Crystal & Symmetry & System & Functional & Remark & Result \\
\hline
orthorhombic NbNiTe₅ & Cmcm & r²SCAN geometry, a < b < c setting & r2SCAN + spin-orbit coupling + Boltzmann transport with a constant relaxation time & the same calculation in r2SCAN missed its lab check on Hall coefficients for a constant mean free path; without dispersion, so weakly bound layers or chains may lie too far apart; a component's sign depends on the scattering that is assumed; so anisotropic that a polycrystal's value can lie far from the mean & ordinary low-field Hall coefficient R_H for B ∥ a at 295 K (negative for electrons) -41.4 ×10⁻¹⁰ m³/C; ordinary Hall coefficient R_0 at 295 K in a weak field parallel to b (negative for electron-like carriers) 7.04 ×10⁻¹⁰ m³/C; ordinary part of the weak-field Hall coefficient at 295 K for H//c (R_H < 0 if electron-like) -4.41 ×10⁻¹⁰ m³/C; orientationally averaged weak-field ordinary Hall coefficient at 295 K -12.9 ×10⁻¹⁰ m³/C \\
aqueous [Zn(HS)(H2O)4]⁺ & - & trigonal bipyramidal, singlet; ligand, in any protonation state: sulfide & B3LYP-D4/C-PCM with 12 explicit outer waters & - & mean bond length from Zn to HS 2.331 Å; mean bond length ⟨Zn–O_w⟩ 2.121 Å; count of donated hydrogen bonds to outer-sphere water 8; count of accepted hydrogen bonds from outer-sphere water 3 \\
gallium mononitride & P6₃mc & ordered substitutional alloy with Al occupying 1/4 of the Ga sites, B4 (wurtzite) lattice, electrically neutral P3m1 cell of Ga₃AlN₄, layered ordering with all-Al (0001) planes, [1̄21̄0] shear deformation on (101̄0), all other stresses held at zero & DFT-r2SCAN & - & τ_true at shear strain γ = 21% 19.4 GPa; τ_true at shear strain γ = 24.5% 20.5 GPa; τ_true at shear strain γ = 28% 20.7 GPa; τ_true at shear strain γ = 29.8% 20.4 GPa; τ_true at shear strain γ = 31.5% 19.7 GPa \\
amorphous SiO₂ surface bearing 4.1 OH groups per nm² & - & reaction O-[C4H12NSi]* + Hf(MeCp)2Me2 → O-Hf(MeCp)2Me* + [C4H12NSi]Me (Hf(MeCp)2Me2 = dimethylbis(methylcyclopentadienyl)hafnium) at a full inhibitor layer of bis(dimethylamino)dimethylsilane (bound by SiMe2(NMe2)2 + H* → SiC4H12N* + C2H7N; 2.1 per nm²), less one molecule per cell,, 1.45 nm² slab cell, gas phase at 10 Pa & transition-state theory on ωB97M-V//r2SCAN+rVV10 & not checked against measurements; a higher saddle may lie on the way; from a constrained structure, not a true saddle; one patch of a glass that a learned potential made; the reference layer relaxed to a lower form; the slab has a lower form; the true top may be higher; with estimated vibrations & log10 of the site-normalised net rate (s⁻¹) at 150 °C, parallel reactions not considered -25.8; log10 of the site-normalised net rate (s⁻¹) at 250 °C, parallel reactions not considered -21.4; log10 of the site-normalised net rate (s⁻¹) at 350 °C, parallel reactions not considered -18.3 \\
m-ZrO₂ (1̄11) slab in vacuum (P21/c, 5 cation layers) & - & under +1.5% biaxial strain, clean surfaces & r2SCAN+rVV10 & the same calculation in HSE06 missed its lab check; the k-mesh can miss a band edge & E_vac − E_VBM(bulk) averaged over both surfaces 7.05 eV \\
aqueous-phase reaction of F⁻ with Si(SiH₃)₂(OH)-SiH₃ (Si cluster model) that breaks the Si-Si bond & - & 1 further explicit water, etchant at 1 mol/L, associative path & ωB97M-V/SMD//B3LYP-D4 & this method missed its lab check; B3LYP-D4 and ωB97M-V disagree, so the saddle may be misplaced; with so few waters the separated reactants lie too high, so the etchant seems too reactive & activation free energy at 25 °C (largest rise from the reactants or any earlier minimum) 30.4 kJ mol⁻¹; log₁₀(k_TST/s⁻¹) per bond (25 °C, [etchant] = 1 M) 7.5; log10 of the bimolecular Eyring rate constant per bond (L mol⁻¹ s⁻¹, 25 °C, dilute limit) 9.4 \\
single N-for-O substitution in an amorphous oxide with cation composition In:Ga:Zn = 1:1:2 & - & oxygen position formerly bound to gallium (1.88 Å) and zinc (2.02, 2.07, 2.08 Å), electron chemical potential at the CBM, atomic references ½N₂ and ½O₂ & DD-PBE0 & a learned potential made the glass; not checked against measurements, and a related check on crystals missed; a single hole may be bound too weakly; one site in one model; may include the glass's own relaxation & defect formation energy, q = 0 4.70 eV \\
amorphous InGaZnO4 of low density (5.53 g/cm³) & - & Ga atom (neighbours O at 1.83, 1.84 and 1.88 Å; H at 1.65 Å; nearest metal In at 3.02 Å; 1.65 Å from the defect) at an O vacancy holding one H (charge +1; as H on metal; the missing O was bonded to 2 In, 1 Ga and 1 Zn; nearest metals Ga at 1.8 Å, In at 2.2 Å, In at 2.6 Å, Zn at 3.6 Å and Zn at 3.7 Å) & HSE06 on r2SCAN geometries & such values missed their lab check; a learned potential made the glass; includes a lasting rearrangement of the glass & C_Q(⁷¹Ga) 13.4 MHz; asymmetry η_Q of the quadrupole coupling tensor 0.76 \\